Simulation summary

r²SCAN run on ZnMn2S4 in Fd-3m, neutral Zn vacancy, Zn-rich finished: formation energy = 2.10 eV
r2SCAN+rVV10 run on As7In8Sb in F-43m, neutral indium monovacancy (V_In), Wyckoff position 16e at (0.13, 0.13, 0.13), In-rich limit finished: formation energy = 3.10 eV
r²SCAN run on Li4NbO12Ta3 in R3, neutral lithium monovacancy (V_Li), 3a site (0, 0, 0.25), Li-rich conditions finished: formation energy = 5.52 eV
r²SCAN run on TiAs (titanium arsenide) in P63/mmc, neutral titanium monovacancy (V_Ti), titanium-rich environment finished: formation energy = 2.33 eV
r2SCAN+rVV10 run on BaPtSb in P-6m2, neutral barium monovacancy (V_Ba), barium-rich environment finished: formation energy = 4.72 eV
r2SCAN+rVV10 run on Mg3Se2Te in Cc, neutral magnesium monovacancy (V_Mg), 4a site (0.03, 0.41, 0.02), Mg-rich conditions finished: formation energy = 4.58 eV
r²SCAN run on LaCuW2O8 in P-1, neutral O vacancy, site 2i at 0.48 0.83 0.01, O-rich finished: formation energy = 4.67 eV
r²SCAN run on cadmium silicon phosphide chalcopyrite, neutral phosphorus monovacancy (V_P), phosphorus-rich environment finished: formation energy = 3.01 eV
r²SCAN run on BiF2O2Y in P-4m2, neutral fluorine monovacancy (V_F), fluorine-rich environment finished: formation energy = 5.35 eV
r²SCAN run on Sr-åkermanite (strontium magnesium disilicate) in P-421m, neutral strontium monovacancy (V_Sr), strontium-rich environment finished: formation energy = 11.15 eV
r²SCAN run on ThNi5 in P6/mmm, neutral Ni vacancy, site 2c at 1/3 2/3 0, Ni-rich finished: formation energy = 1.02 eV
r²SCAN run on K2NiF4-type calcium orthogermanate, neutral oxygen monovacancy (V_O), 4c site (0, 0.5, 0), under O-rich conditions finished: formation energy = 4.98 eV
r²SCAN run on stannite copper zinc germanium sulfide, neutral copper monovacancy (V_Cu), copper-rich environment finished: formation energy = 0.54 eV
r²SCAN run on HfO8Zr3 in I-42m, neutral zirconium monovacancy (V_Zr), 4d position, fractional coordinates 0, 0.5, 0.25, Zr-rich chemical potential finished: formation energy = 14.65 eV
r²SCAN run on velikite (Cu2HgS4Sn), neutral sulfur monovacancy (V_S), sulfur-rich environment finished: formation energy = 1.38 eV
r²SCAN run on Nb2O12P3 in C2/c, neutral oxygen monovacancy (V_O), Wyckoff position 8f (0.07, 0.43, 0.92), in the O-rich limit finished: formation energy = 4.52 eV
r²SCAN run on AuZn3 in Pm-3n, neutral Zn vacancy, Zn-rich finished: formation energy = 0.24 eV
r²SCAN run on In3SnO6 in R-3, neutral In vacancy, In-rich finished: formation energy = -1.57 eV
r²SCAN run on Ba5Ga5Sn in P-6m2, neutral tin monovacancy (V_Sn), tin-rich environment finished: formation energy = 2.48 eV
r²SCAN run on N6Nb5 in P63/mcm, neutral nitrogen monovacancy (V_N), nitrogen-rich environment finished: formation energy = 2.67 eV
r²SCAN run on Gd2BiO2 in I4/mmm, neutral O vacancy, O-rich finished: formation energy = 6.22 eV
r2SCAN+rVV10 run on Mg3Te4Zn in P-43m, neutral magnesium monovacancy (V_Mg), magnesium-rich environment finished: formation energy = 4.18 eV
r²SCAN run on Heusler Cu2GaSc in Fm-3m, neutral copper monovacancy (V_Cu), copper-rich environment finished: formation energy = 0.19 eV
r²SCAN run on Ag2BInSe4 in I-4, neutral silver monovacancy (V_Ag), 2c site (0, 0.5, 0.25), under Ag-rich conditions finished: formation energy = 0.47 eV